Simulation summary

A surface Mo atom (bonded to 10 Mo, and to 2 F of the adsorbate; 0.1 Å above the adsorbate-free surface's top heavy atom) beside reacted ClF3 (split into Cl (on Mo) and 3 × F (on Mo)) on bare Mo(110) (coverage 0.89 per nm²) was studied in r²SCAN+rVV10 (remark: other products may be lower), where its minimum bond distance r_min(Mo–Mo) equals 2.62 Å, its maximum bond distance r_max(Mo–Mo) equals 3.22 Å, its min. Mo-F bond length (F in adsorbate) equals 2.27 Å and its distance from Mo to its farthest bonded F neighbour in the adsorbate equals 2.28 Å.